| compound | space group | system | theory | remark | result | measured |
|---|---|---|---|---|---|---|
| Ti₈C₄O₃ | #12 | neutral vacant C site (VC) (site 3 of 3), 30-atom cell | r²SCAN | - | mean outward shift of the defect site's first shell of neighbours 0.070 Å; largest shift of a host atom 0.109 Å | - |
| titanium carbide (Ti₈C₅) | #166 | - | HSE | doubtful: the average over energy may be far from the value at the Fermi level itself, and can even change the other way | density of states within about 0.4 eV of the Fermi level 0.331 states/eV per atom | - |
| intermetallic Sc₆RuCo | #139 | - | GGA-PBEsol | - | net magnetic moment 0.1 μB per atom | - |
| palladium tin fluoride (PdSnF₆) | #148 | - | GGA-PBEsol | - | density of states within about 0.4 eV of the Fermi level 0.512 states/eV per atom | - |
| ilmenite-type ZnTiO3 | R-3 | Ir substituting for Ti, 12.5% Ir | optB88-vdW | - | net spin moment of the cell 0.999 μB; largest spin moment on one atom 0.574 μB | - |
| AlGa₂B₃N₆ | #157 | - | PET-OMat-S (machine-learned potential) | - | shear modulus (Hill average) 124.3 GPa; Young's modulus (Hill average) 316.4 GPa; highest zone-centre vibration of the computed cell 1025 cm⁻¹; energy of mixing from AlBN2 and GaBN2 in the P3m1 structure -0.834 meV/atom; Poisson's ratio (Hill average) 0.273; Vickers hardness (empirical estimate) 18.77 GPa | - |
| barium disilicide | #12 | (010) surface plane, 10.4 Å film | GGA-PBEsol | - | surface energy 0.8 J/m² | - |
| Y2C2Se | P-1 | B substituting for C (site 2 of 2), 1 in 12 | DFT-LDA | doubtful: it includes the strain energy of another functional's geometry | substitution energy 0.4 eV | - |
| Rh2ZnIn5 | P42/m | neutral In-on-Zn antisite, 32-atom cell, from the pure elements | BEEF-vdW | doubtful: it includes the strain energy of another functional's geometry | formation energy 0.4 eV | - |
| calcium mercury bromide (CaHgBr₂) | #166 | (112̄0) surface plane, 14.5 Å film | GGA-PBEsol | - | mean distance to the nearest neighbour 2.908 Å; distance between the film's outermost nuclei 12.79 Å; shortest distance between two atoms 2.721 Å | - |
| Hf₂STe₃ | #6 | P substitutional on Te (PTe) (site 2 of 3), 1 in 12 | r²SCAN+D3(BJ) | - | substitution energy 0.9 eV | - |
| VPtGa | I4mm | (110) surface, 9.8 Å film | MACE-MPA-0 (machine-learned potential) | - | surface energy 1.5 J/m² | - |
| titanium rhodium nickel antimonide (Ti₂RhNiSb₂) | #160 | (112̄0) surface plane, 10.5 Å film | DFT-LDA | - | density of states within about 0.2 eV of the Fermi level 0.515 states/eV per atom; spin polarisation near the Fermi level 8.48 %; largest spin moment on one atom 0.392 μB | - |
| barium niobium rhodium oxide (BaNbRhO₆) | #149 | - | SevenNet-0 (machine-learned potential) | - | shear modulus (Hill average) 22.97 GPa; Young's modulus (Hill average) 62.55 GPa; elastic constant C11 130.1 GPa; elastic constant C12 79.89 GPa; elastic constant C13 53.17 GPa; elastic constant C33 81.36 GPa | - |
| lutetium orthovanadate | #63 | Ti substitutional on vanadium (Ti_V), 1 in 6 | HSE | doubtful: the run may have ended in a false, metastable or unconverged electronic or spin state | calculated widest gap near the Fermi level 3.928 eV; calculated gap between filled and empty levels 0.402 eV; largest spin moment on one atom 0.367 μB | undoped LuVO4 (I41/amd): band gap 3.8 eV (single crystal) |
| Ba₄NiSbO₈ | #10 | Lu substitutional on Ba (LuBa) (site 2 of 2), 1 in 8 | r²SCAN | - | substitution energy -1.4 eV | - |
| AlInB₆N₆P₂ | #5 | - | TM | doubtful: it includes the strain energy of another functional's geometry | energy of mixing from AlB3N3P and InB3N3P in the Imm2 structure -14.05 meV/atom | - |
| intermetallic PdPt₃Ni₆ | #6 | - | MACE-MPA-0 (machine-learned potential) | - | volume 13 Å³ per atom | - |
| intermetallic AgCu₇ | #123 | (110) surface plane, 3.7 Å film | PET-OMat-S (machine-learned potential) | - | surface energy 1.4 J/m² | - |
| Ni3Al8 | C2/m | neutral Ni vacancy (next to 12 Al), 33-atom cell | GGA-PBEsol | - | mean outward shift of the defect site's first shell of neighbours 0.011 Å; largest shift of a host atom 0.091 Å | - |
| intermetallic Ti₃Mo₂Pt | #123 | (110) surface plane, 6.7 Å film | HSE | doubtful: it includes the strain energy of another functional's geometry | surface energy 2.3 J/m² | - |
| intermetallic Cu₃In₂ | #164 | - | r²SCAN | - | formation energy 0.0 eV per atom | - |
| indium aluminum gallium sulfide (In₂AlGaS₄) | #5 | - | HSE | - | calculated band gap 1.4 eV | - |
| manganese aluminum | #221 | (110) surface plane, 14.4 Å film | HSE | - | net magnetic moment 1.9 μB per atom | - |